Formula	Symmetry	System	Method	Remark	Result	measured
6H-zinc(II) sulfide	-	Sb(Zn) (site 2 of 3), 1 in 18	HSE06	-	calculated largest energy gap near the Fermi level 1.364 eV; calculated HOMO-LUMO gap 1.364 eV; total spin magnetic moment of the cell 1 Bohr magnetons; maximum local spin moment 0.359 Bohr magnetons	undoped ZnS (6H, P63mc): band gap = 3.84 eV
YMn6Ge6	P6/mmm, #191	As(Ge) (site 2 of 3), 16.7% As	AM05	-	density of states N(E) averaged over approximately E_F ± 0.4 eV 0.610 states/eV per atom; spin polarization ratio near the Fermi energy 2.06 %; total spin magnetic moment of the cell 11.06 Bohr magnetons; maximum local spin moment 1.890 Bohr magnetons	-
AgRhAl4Cu4	P4/m, #83	-	PBEsol	-	density of states N(E) averaged over approximately E_F ± 0.4 eV 0.235 states/eV per atom	-
PdSe	P42/mmc	(101) surface, 6.3 Å film	HSE06	doubtful: it includes the strain energy of another functional's geometry	γ_surf 0.5 J m-2	-
Sc4PtAu2Zn(11-20) slab	R-3m, #166	9.4 Å film	PBEsol	-	density of states N(E) averaged over approximately E_F ± 0.2 eV 0.897 states/eV per atom	-
CaMgNiGe2	I-4m2	neutral Mg-on-Ni antisite, 25-atom cell	PBEsol	-	density of states N(E) averaged over approximately E_F ± 0.4 eV 0.331 states/eV per atom	-
IrPtSi(110) slab	F-43m, #216	11.9 Å film	HSE06	-	calculated E_gap 0.0 eV	-
VO2	I4/m	(100) surface, 15.0 Å film	HSE06	doubtful: it includes the strain energy of another functional's geometry	γ_surf 0.5 J m-2	-